First-principles data

When the reaction O-H* + Ru(EtCp)2 → O-Ru(EtCp)* + EtCpH (Ru(EtCp)2 = bis(ethylcyclopentadienyl)ruthenium) at a full inhibitor layer of HCOOH (bound by HCOOH + OH* → CHO2* + H2O; 1.4 per nm²), less one molecule per cell, on methylated amorphous SiO2 (a model of SiOCH), with 2.8 Si-CH3 and 1.4 OH per nm² (1.45 nm² cell, gas at 10 Pa) is calculated with transition-state theory on HSE06-D3(BJ)//r2SCAN+rVV10 (remark: not checked against measurements; one patch of a glass that a learned potential made; the slab may have a lower form; with estimated vibrations), the Arrhenius activation energy of the reaction from the adsorbed state at 250 °C is 2.56 eV, the log10(k/s⁻¹) from the adsorbed state at 250 °C is -11.5, the log k<sub>b</sub> (base 10, backward reaction, s⁻¹) at 250 °C is 8.3, the E<sub>A</sub> (Arrhenius) for volatile product desorption at 250 °C is 1.12 eV, the log10[k<sub>des</sub>(product) (s⁻¹)] at 250 °C is 8.4 and the base-10 logarithm of the reactive sticking coefficient, 250 °C is -23.7. When the reaction N-H* + Ru(dmpd)2 → N-Ru(dmpd)* + Hdmpd (Ru(dmpd)2 = bis(2,4-dimethylpentadienyl)ruthenium) on AlN(0001) with 0.75 ML NH<sub>2</sub> + 0.25 ML NH<sub>3</sub> on the surface Al atoms (surface cell area 1.00 nm², p = 10 Pa) is calculated with transition-state theory on HSE06-D3(BJ)//r2SCAN+rVV10 (remark: r2SCAN+rVV10 missed its lab check on sticking probabilities; a lower path may exist; the polar slab has an unscreened field), the Arrhenius activation energy of the reaction from the adsorbed state at 250 °C is 2.92 eV, the log10(k/s⁻¹) from the adsorbed state at 250 °C is -15.5, the log k<sub>b</sub> (base 10, backward reaction, s⁻¹) at 250 °C is 7.4 and the base-10 logarithm of the reactive sticking coefficient, 250 °C is -26.9. We ran transition-state theory on r2SCAN+rVV10 on the reaction O-H* + MoO2Cl2 → O-MoO2Cl* + HCl at a full inhibitor layer of ethanol (bound by EtOH + OH* → C2H5O* + H2O; 4.5 per nm²), less one molecule per cell, on hydroxylated m-ZrO<sub>2</sub>(-111) with 4.5 bridging OH/nm² (surface cell area 1.33 nm², p = 10 Pa) (remark: not checked against measurements; a higher saddle may lie on the way; an unconfirmed saddle; with estimated vibrations) and found that its Arrhenius activation energy of the reaction from the adsorbed state at 400 °C is 0.35 eV, its log10 of the pre-exponential factor for the reaction from the adsorbed state in s⁻¹ at 400 °C is 13.2, its log10(k/s⁻¹) from the adsorbed state at 400 °C is 10.6 and its base-10 logarithm of the reactive sticking coefficient, 400 °C is 0.0. We ran transition-state theory on optB88-vdW//r2SCAN+rVV10 on the reaction [C6H13S]* + Ru(tmm)(CO)3 → [C6H13S]Ru(tmm)(CO)2* + CO (Ru(tmm)(CO)3 = tricarbonyl(trimethylenemethane)ruthenium) at a full inhibitor layer of hexanethiol (bound by HexSH → C6H13S* + ½ H2; 5.6 per nm²), less one molecule per cell, on bare TiN(100) slab (surface cell area 1.78 nm², p = 10 Pa) (remark: not checked against measurements; a higher saddle may lie on the way; an unconfirmed saddle; its electronic state is in doubt; other bonds change too; with estimated vibrations) and found that its Arrhenius activation energy of the reaction from the adsorbed state at 250 °C is 3.02 eV and its log10(k/s⁻¹) from the adsorbed state at 250 °C is -17.8. We ran transition-state theory on r2SCAN+rVV10 on the reaction O-H* + MoCp2H2 → O-MoH2(C5H5)* + CpH (MoCp2H2 = bis(cyclopentadienyl)dihydridomolybdenum) at a full inhibitor layer of (dimethylamino)trimethylsilane (bound by SiMe3(NMe2) + H* → SiC3H9* + C2H7N; 2.7 per nm²), less one molecule per cell, on amorphous Al<sub>2</sub>O<sub>3</sub> with 7.2 OH per 100 Å² of surface (surface cell area 1.11 nm², p = 10 Pa) (remark: not checked against measurements; one patch of a glass that a learned potential made; the slab has a lower form; with estimated vibrations) and found that its Arrhenius activation energy of the reaction from the adsorbed state at 250 °C is 2.15 eV, its log10 of the pre-exponential factor for the reaction from the adsorbed state in s⁻¹ at 250 °C is 12.3, its log10(k/s⁻¹) from the adsorbed state at 250 °C is -8.5, its log k<sub>b</sub> (base 10, backward reaction, s⁻¹) at 250 °C is 5.9 and its base-10 logarithm of the reactive sticking coefficient, 250 °C is -18.1. When the reaction RuCp2 → C10H9Ru* + H* (by C-H scission; RuCp2 = bis(cyclopentadienyl)ruthenium) at a full inhibitor layer of aniline (bound by aniline → C6H6N* + ½ H2; 1.9 per nm²), less one molecule per cell, on clean (0001) surface of ruthenium (surface cell area 1.57 nm², p = 10 Pa) is calculated with transition-state theory on optB88-vdW//r2SCAN+rVV10 (remark: not checked against measurements; with estimated vibrations), the Arrhenius activation energy of the reaction from the adsorbed state at 250 °C is 0.81 eV, the log10(k/s⁻¹) from the adsorbed state at 250 °C is 5.3, the log k<sub>b</sub> (base 10, backward reaction, s⁻¹) at 250 °C is 8.0 and the base-10 logarithm of the reactive sticking coefficient, 250 °C is 0.0. When the reaction HfCl4 → HfCl3* + Cl* at a full inhibitor layer of hexanethiol (bound by HexSH → C6H13S* + ½ H2; 6.1 per nm²), less one molecule per cell, on bare W(110) (1.48 nm² cell, gas at 10 Pa) is calculated with transition-state theory on rev-vdW-DF2//r2SCAN+rVV10 (remark: not checked against measurements; from a constrained structure, not a true saddle; the inhibitors move aside, over an unknown barrier; the reference layer relaxed to a lower form; the top may be a constrained point on the way into the layer; with estimated vibrations), the Arrhenius activation energy of the reaction from the adsorbed state at 250 °C is 1.76 eV, the log10(k/s⁻¹) from the adsorbed state at 250 °C is -4.8, the log k<sub>b</sub> (base 10, backward reaction, s⁻¹) at 250 °C is -4.3 and the base-10 logarithm of the reactive sticking coefficient, 250 °C is -18.2. When the reaction MoOCl4* + H2 → MoHOCl3* + HCl on a-Ta<sub>2</sub>O<sub>5</sub> (4.7 OH nm⁻²) with coadsorbed MoCl<sub>4</sub>* + Cl* from MoCl<sub>5</sub> (one surface O abstracted by Mo in the relaxed structure) (surface cell area 1.27 nm², p = 10 Pa) is calculated with transition-state theory on optB88-vdW//r2SCAN+rVV10 (remark: not checked against measurements; one patch of a glass that a learned potential made; the precursor's own reaction is doubtful; the reference surface relaxed to a lower form; the slab has a lower form), the Arrhenius activation energy of the reaction from the adsorbed state at 250 °C is 1.21 eV, the log10(k/s⁻¹) from the adsorbed state at 250 °C is -1.6, the log k<sub>b</sub> (base 10, backward reaction, s⁻¹) at 250 °C is 9.8, the E<sub>A</sub> (Arrhenius) for volatile product desorption at 250 °C is 0.39 eV, the log10[k<sub>des</sub>(product) (s⁻¹)] at 250 °C is 11.4 and the base-10 logarithm of the reactive sticking coefficient, 250 °C is -13.9.